Simulation summary

DFT (LDA) gives cubic Ir1 Mg1 Ru1 Ti1 (F-43m) a min. optical phonon freq. at Γ (imag. as negative) of 165.5 cm⁻¹.
DFT-HSE06 gives tetragonal ordered CsBa0.25Sr0.75Bi (I-42m) (-1.6% (001) biaxial strain) a min. optical phonon freq. at Γ (imag. as negative) of 26.23 cm⁻¹.
GAM predicts that hexagonal Al1 K1 Si1 (P-6m2) has a min. optical phonon freq. at Γ (imag. as negative) of 102.1 cm⁻¹.
DFT-r2SCAN predicts that CuPt-ordered In0.5Al0.5P (under biaxial strain of -3% in the (0001) plane, other dimensions fixed) has a min. optical phonon freq. at Γ (imag. as negative) of 75.35 cm⁻¹.
DFT-r2SCAN predicts that ZnAg3Zr4Bi4 (I4mm) (on the lattice of Mg3ZnZr4Bi4) has a min. optical phonon freq. at Γ (imag. as negative) of 54.41 cm⁻¹.
r2SCAN+D3(BJ) predicts that tetragonal silicon(IV) bromide (I-42m) (under an applied pressure of 1 GPa) has a min. optical phonon freq. at Γ (imag. as negative) of 53.47 cm⁻¹.
r2SCAN+rVV10 gives W2TiMoTe8 (P-6m2) (-1.5% uniaxial strain along [11-20]) a min. optical phonon freq. at Γ (imag. as negative) of 13.95 cm⁻¹.
DFT (LDA) gives corundum-type diindium trisulfide (under +1.5% shear between [0001] and [1-100]) a min. optical phonon freq. at Γ (imag. as negative) of 61.46 cm⁻¹.
GFN1-xTB (tight binding) gives B4N2PAs (P3m1) (at 6 GPa) a min. optical phonon freq. at Γ (imag. as negative) of 129.2 cm⁻¹.
SevenNet-0 (machine-learned potential) gives tetragonal Mo3 Nb1 Ta1 (I4mm) a min. optical phonon freq. at Γ (imag. as negative) of 84.25 cm⁻¹.
PET-OMAD-S (machine-learned potential) predicts that trigonal ordered Sn0.5Ge1.5C (P3m1) (+0.8% (0001) biaxial strain) has a min. optical phonon freq. at Γ (imag. as negative) of 76.52 cm⁻¹.
DFT-PBEsol gives hexagonal Al3 Li2 Sr1 (P6/mmm) a min. optical phonon freq. at Γ (imag. as negative) of 111.6 cm⁻¹.
DFT-HSE06 predicts that tetragonal Cl6 Ir1 Li1 Rb2 (I4/m) (remark: doubtful) has a min. optical phonon freq. at Γ (imag. as negative) of 20.55 cm⁻¹.
HSEsol predicts that trigonal Mg1 O6 Te1 Ti1 (P312) has a min. optical phonon freq. at Γ (imag. as negative) of 96.77 cm⁻¹.
DFT-PBEsol predicts that monoclinic Ag2 La2 O5 (C2/m) has a min. optical phonon freq. at Γ (imag. as negative) of 68.75 cm⁻¹.
DFT-PBEsol gives orthorhombic Ir1 Mo1 Rh1 W1 (Pmmm) a min. optical phonon freq. at Γ (imag. as negative) of 120.5 cm⁻¹, a total EPC strength λ of 0.335 and an electron mean free path (EMFP) at 300 K of 12.90 nm.
DFT-PBEsol predicts that LaNi2PN (Cmcm) has a min. optical phonon freq. at Γ (imag. as negative) of 112.0 cm⁻¹.
PET-OMat-S (machine-learned potential) gives tetragonal Cu1 Ni2 Pt3 (P4/mmm) a min. optical phonon freq. at Γ (imag. as negative) of 61.05 cm⁻¹.
BLYP+D3(BJ) gives cubic Be1 Cd3 S4 (P-43m) (+1% (001) biaxial strain) a min. optical phonon freq. at Γ (imag. as negative) of 51.51 cm⁻¹, an average electronic part of the relative permittivity of 5.987, a direction-averaged n(0) of 2.447 and a birefringence Δn (ne − no) of -0.018.
DFT-PBEsol predicts that BaAu2SiTe3Se (P1) has a min. optical phonon freq. at Γ (imag. as negative) of 22.45 cm⁻¹.
DFT-r2SCAN predicts that LiVTe2 (P63/mmc) (on the lattice of LiNbTe2) has a min. optical phonon freq. at Γ (imag. as negative) of 31.69 cm⁻¹.
DFT-r2SCAN gives tetragonal Pd7 V1 (I4/mmm) (-1% axial strain in the [110] direction) a min. optical phonon freq. at Γ (imag. as negative) of 102.9 cm⁻¹.
r2SCAN+D3(BJ) gives trigonal Hf1 S1 Se1 (P3m1) (under an applied pressure of 6 GPa) a min. optical phonon freq. at Γ (imag. as negative) of 25.92 cm⁻¹.
DFT-PBEsol predicts that trigonal La4 O9 Sc2 (P-3m1) has a min. optical phonon freq. at Γ (imag. as negative) of 49.41 cm⁻¹, an average electronic part of the relative permittivity of 5.060, a direction-averaged n(0) of 2.249 and a birefringence Δn (ne − no) of -0.039.
SG4 gives cubic ordered Mg0.25Hg0.75Te (P-43m) a min. optical phonon freq. at Γ (imag. as negative) of 16.52 cm⁻¹.
PET-OMat-S (machine-learned potential) gives tetragonal Ge3 Mo2 (I4/mmm) a min. optical phonon freq. at Γ (imag. as negative) of 92.89 cm⁻¹.
DFT-PBEsol gives trigonal C2 Ge2 Ti1 V3 (P3m1) a min. optical phonon freq. at Γ (imag. as negative) of 111.1 cm⁻¹, an ab-plane electron-phonon resistivity at 300 K of 23.35 uOhm cm, a phonon-limited resistivity along the c axis at 300 K of 54.92 uOhm cm, a total EPC strength λ of 0.390 and an electron mean free path (EMFP) at 300 K of 4.789 nm.
DFT-PBEsol predicts that NaBa4CuC2O10 (I-42m) (at 6 GPa) has a min. optical phonon freq. at Γ (imag. as negative) of 27.29 cm⁻¹, an average electronic part of the relative permittivity of 3.924, a direction-averaged n(0) of 1.981 and a birefringence Δn (ne − no) of -0.065.
DFT-PBEsol gives monoclinic ordered AgAlS0.5Se1.5 (C2) (+3.6% axial strain in the [100] direction) a min. optical phonon freq. at Γ (imag. as negative) of 27.63 cm⁻¹.
EAM (force field) predicts that tetragonal Cu3 Mo1 Ti4 (P4/mmm) has a min. optical phonon freq. at Γ (imag. as negative) of 88.97 cm⁻¹.
r2SCAN+D3(BJ) predicts that triclinic Cu1 F6 O2 (P-1) (under an applied pressure of 1 GPa) has a min. optical phonon freq. at Γ (imag. as negative) of 73.59 cm⁻¹.
DFT-HSE06 gives orthorhombic Al3 Ti2 W1 (Cmmm) a min. optical phonon freq. at Γ (imag. as negative) of 177.6 cm⁻¹.